Calculated properties

r2SCAN predicts that GaSe₂ [P1] (+0.8% uniaxial strain along [100]) has a hole mass (harmonic mean over directions) of 1.470 m_e, an energy relative to the unstrained cell of 0.373 meV/atom and a uniaxial stress, positive in tension of 0.602 GPa.